crystal & space group & functional & result \\
\hline
CoNi6Al & P4/mmm & r2SCAN meta-GGA & site-projected magnetic moment of Co 2.10 μ_B; site-projected magnetic moment of Al -0.04 μ_B \\
YIn2GaBr6 & R3 & r2SCAN+rVV10 & volume 34.2 A^3/atom \\